Q: What does r2SCAN-D4/SMD//B3LYP-D4 with no outer waters and a literature proton hydration energy give for the reaction [Cr(C2O4)(H2O)4]⁺(aq) ⇌ [Cr(C2O4)(OH)(H2O)3](aq) + H⁺(aq) (ligand, in any protonation state: oxalate) (remark: the same calculation in ωB97M-V/SMD missed its lab check; the method's mean absolute error on like measurements is 4.0 log units)?
A: The negative base-10 logarithm of the acid dissociation constant at 25 °C is 0.2.

Q: What does DFT (r2SCAN) give for Ga migration by the interstitial mechanism in WSi2 in I4/mmm?
A: The local magnetic moment on Ga in the transition state is 0 μ_B, the V_rel (saddle point) is 22.3 Å3, the d_min(Ga-Si) at the TS is 2.23 Å and the d_min(Ga-W) at the TS is 2.47 Å.

Task: estimate the r2SCAN+rVV10 result for the reaction Ga (adatom) + Si (top layer) → Ga (top layer) + Si (adatom) (an adatom's exchange into the top layer) on clean Si0.75Ge0.25(001)-(2×1) with ain-plane = a_Si (ε = −1.0%) (2.36 nm² supercell) (remark: not checked against measurements; a bare dimer is flat rather than buckled in some state; one random arrangement of the alloy).
Answer: forward activation energy 1.45 eV and activation energy for the back reaction 0.89 eV

Q: What does DFT (r2SCAN) give for Ta diffusion along the Σ5 (210)[001] symmetric tilt grain boundary in bcc Mo (remark: this method missed its lab check; may depend on the cell's width)?
A: The E_seg relative to the most stable bulk Mo site (negative = bound) is -0.12 eV.

Q: What does DFT (r2SCAN) give for Cl impurity at the (21-31) twin boundary of hcp Ru (substituting for Ru on the boundary plane, one solute atom per 0.93 nm²) (remark: this method missed its lab check)?
A: The energy of the segregated solute minus that of the solute on a substitutional site in bulk Ru is -1.74 eV.

Task: estimate the r2SCAN + Landauer transport result for Co at the (221)[1-10] Σ9 STGB of fcc Cu (taking the place of copper atoms, 1.3 solute atoms per square nanometre) (remark: this method missed its lab check on pure metals' clean boundaries; the solute hardly binds there; the solute's site lies off the boundary plane; the functionals differ widely on the added resistance; what a magnetic solute adds depends strongly on the functional; may not be converged).
Answer: segregation-induced change in GB specific resistance 0.028 fΩ m², RA 0.276 fΩ m², mean electron reflectivity 23.9 % and Landauer–Büttiker conductance per unit area 0.8665 ×10¹⁵ S/m²

Q: What does DD-r2SCAN give for Sb_B in c-boron arsenide (ground-state configuration in each charge state) (remark: not checked against measurements)?
A: The relaxation volume at charge +2, Fermi level at the top of the valence band is 25.6 Å3, the defect relaxation volume in charge state +2 at EF = E_CBM is 23.6 Å3, the dΔE_f/dε for (001) in-plane biaxial strain (positive in tension), q = +2, εF = 0 at the VBM is -357 meV/% and the linear coefficient of E_f(ε) for uniaxial stress in the [110] direction, ε > 0 in tension, charge state +2, εF at the VBM is -175 meV/%.

Task: estimate the DFT (r2SCAN) result for Cu on Zn's site next to Sn on Zn's site in wurtzite ZnO in P63mc (in its lowest form at each charge) (remark: not checked against measurements).
Answer: relaxation volume at charge +2, Fermi level at the top of the valence band 12.6 Å3, defect relaxation volume in charge state +2 at EF = E_CBM 15.9 Å3, dΔE_f/dε for (001) in-plane biaxial strain (positive in tension), q = +2, εF = 0 at the VBM -141 meV/%, lowest slope of formation energy vs. tensile strain among defect orientations, uniaxial stress along [100], charge +2, Fermi level at the valence band maximum -45 meV/% and maximum strain derivative of the defect formation energy over orientations, uniaxial tension along [100], charge state +2, Fermi level at the VBM -23 meV/%

Q: What does DFT (PBEsol) give for the band of the Hf-Cl stretch of Cl bonded to Hf (mixed with the antisymmetric Hf-O stretch of OH bonded to two Hf; Hf-O stretch of OH bonded to two Hf; 2 modes per cell) at the reacting site before the step O-H* + O-HfCl3* → (O)2HfCl2* + HCl (earlier: HfCl4 binds at O-H and loses Cl as HCl) on a-HfO2 surface at a coverage of 6.7 OH/nm² (1.2 nm² surface cell) (remark: such values missed their lab check in r2SCAN+rVV10; one small patch, and a learned potential made the glass; less sure, as it couples to atoms that were held)?
A: The ω_harm (intensity-weighted mean) is 367 1/cm.

Q: What does vdW-DF2 give for AsH3 on the bare palladium (111) surface (associative (non-dissociative) adsorption at 0.95 nm⁻²) (remark: at best metastable, as a reacted form is lower in r2SCAN+rVV10)?
A: The min. d(As–Pd), adsorbate As to surface Pd is 2.48 Å.

Task: estimate the PW6B95-D3(BJ)//ωB97X-D3(BJ) result for the metathesis reaction SnH(CH3)3 + BH3 → SnH2(CH3)2 + BH2CH3 in the gas phase (remark: not checked against measurements).
Answer: ΔrH(298 K) -34.3 kJ/mol

Task: estimate the PBEsol on HSE06 geometries result for the Sb_Si–Au_Si complex in c-silicon (charge -1, spin 1/2, about Cs symmetry, nucleus: Au with 3 Si at 2.35 to 2.37 Å and 1 Sb at 2.64 Å, part of the defect and with the most spin) (remark: transition-metal guests' couplings missed their lab check; the orbital term is left out, and may be large).
Answer: isotropic part of the ¹⁹⁷Au hyperfine tensor -14.7 MHz and ¹⁹⁷Au anisotropic hyperfine coupling b (A∥ = a + 2b) 15.7 MHz

Task: estimate the binary-encounter-Bethe (BEB) theory on G0W0 levels//ωB97X-D3(BJ) result for gaseous La(SiMe3)Cl2 (name: dichloro(trimethylsilyl)lanthanum) (remark: not checked against measurements).
Answer: total electron-impact ionization cross section Q_ion(8 eV) 0.0696 Å², total electron-impact ionization cross section Q_ion(10 eV) 0.739 Å², total electron-impact ionization cross section Q_ion(12 eV) 2.01 Å², total electron-impact ionization cross section Q_ion(15 eV) 5.70 Å², total electron-impact ionization cross section Q_ion(20 eV) 12.0 Å² and total electron-impact ionization cross section Q_ion(30 eV) 20.0 Å²

Q: What does G0W0@ωB97X-D3(BJ)//ωB97X-D3(BJ) give for gaseous nPrNH2 (name: propylamine)?
A: The EB of occupied level 7 (numbered from the HOMO, degenerate levels grouped) is 15.5 eV, the EB of occupied level 8 (numbered from the HOMO, degenerate levels grouped) is 15.5 eV, the EB of occupied level 9 (numbered from the HOMO, degenerate levels grouped) is 17.2 eV and the EB of occupied level 10 (numbered from the HOMO, degenerate levels grouped) is 19.8 eV.

Q: What does DFT (r2SCAN) give for a near-interface oxygen interstitial in SiO2/4H-SiC(1-100) (0.0 Å into the 4H-SiC from interface 2, bonded to 2 Si at charge +1, bonded to 2 Si at charge -2) (remark: one site in one model; its rebonding leaves an atom further out short of a bond; the defect moves or rebonds away from this site; its depth differs with its charge; the same calculation in HSE06 missed its lab check)?
A: The effective electron correlation energy, U_eff, of the defect in charge state -1 is -1.31 eV.

Task: estimate the RPBE ΔSCF on r2SCAN+rVV10 geometries result for an O atom (bonded to C, and to Ti of the surface; one of 2 alike) of intact adsorbed RuCpEt(CO)2 on clean TiN(100) surface (coverage 0.86 × 10¹⁴ cm⁻²) (remark: its lab check passed, but had no case like this).
Answer: O 1s core-level binding energy relative to EF (calibrated against one experimental peak) 532.03 eV

Task: estimate the DD-PBE0 on HSE06 geometries result for C on O's site next to Zr on Al's site in α-Al2O3 in R-3c (charge 0, spin 1/2, about C1 symmetry, nucleus: Al with 6 O at 1.85 to 1.98 Å, 4.56 Å from the atom with the most spin).
Answer: e²qQ/h of ²⁷Al 2.20 MHz and N↑ − N↓ in the atom's Voronoi cell 0.003 electrons

Q: What does PBEsol on HSE06 geometries give for the Ti_Hf–La_Hf complex in zircon-type hafnium silicate (charge +1, spin 1, about C1 symmetry, nucleus: Ti with 7 O at 1.91 to 2.10 Å, part of the defect, 3.03 Å from the atom with the most spin)?
A: The N↑ − N↓ in the atom's Voronoi cell is -0.003 electrons.

Task: estimate the rev-vdW-DF2 result for S on Se's site beside a vacancy of Se in the same plane in free-standing monolayer 2H-WSe2 (remark: not checked against measurements).
Answer: binding energy Eb (neutral defects, positive if bound) -0.01 eV

Q: What does HISS give for near-interfacial In_i defect in an a-HfO2/a-In3GaZn2O8 stack (d = 0.5 Å into a-HfO2 (interface 1), coordination 5 O for charge +3 and 5 O + 1 Zn for charge +1) (remark: one site in one model; includes a wider rearrangement of the stack; the defect moves or rebonds away from this site; not converged with the cell's size; the same calculation in HSE06 missed its lab check)?
A: The Fermi level above the amorphous In3GaZn2O8 VBM at which charge states +3 and +1 have equal formation energy is 2.93 eV.

Q: What does DFT (r2SCAN) give for N on O's site near the interface of amorphous Al2O3 on amorphous InGa3Zn2O8 (5.2 Å into the amorphous Al2O3 from interface 1, at a site bonded to 4 Al) (remark: one site in one model; the same calculation in HSE06 missed its lab check)?
A: The Fermi level above the amorphous InGa3Zn2O8 VBM at which charge states 0 and -1 have equal formation energy is 1.46 eV.

Q: What does DFT (PBEsol) give for the band of the Si-O stretch of OH bonded to Si (mixed with the bend of OH bonded to Si; motion of the slab's own bonds; 6 modes per cell) at the reacting site after the step O-SiMe3* + [AlMe2(OiPr)]2 → O-Al2Me3(OiPr)2* + SiMe4 (earlier: SiMe3(NMe2) binds at O-H and loses NMe2 as HNMe2) on α-cristobalite SiO2(101) with a single-silanol density of 4.9 nm⁻² (1.6 nm² surface cell) (remark: such values missed their lab check in r2SCAN+rVV10; the product may have lower forms)?
A: The ω_harm (intensity-weighted mean) is 907 1/cm.

Q: What does r2SCAN with semicore states give for a Zn atom (bonded to 4 O at 1.95 to 2.07 Å) in amorphous indium zinc oxide with an atomic In:Zn ratio of 1:3 (no defects, quench #7) (remark: such values missed their lab check; a learned potential made the glass)?
A: The ⁶⁷Zn quadrupole coupling constant (C_Q) is -21.1 MHz.

Q: What does DFT (r2SCAN) give for an O atom (bonded to 3 In and 1 Zn; 3.26 Å from the defect) at an O vacancy holding one H (charge -1; as H on metal; the missing O was bonded to 1 In and 2 Zn; nearest metals Zn at 1.8 Å, In at 2.4 Å, Zn at 2.4 Å, In at 3.4 Å and Zn at 3.7 Å) in amorphous indium zinc oxide with an atomic In:Zn ratio of 1:1 (remark: such values missed their lab check; a learned potential made the glass; it may ionize in a larger cell; metals trap two of the electrons, and in HSE06 such forms are almost never as stable as charge +1; the sign means little, as η is near 1)?
A: The ¹⁷O quadrupole coupling constant (C_Q) is 2.64 MHz and the quadrupole asymmetry parameter η is 0.95.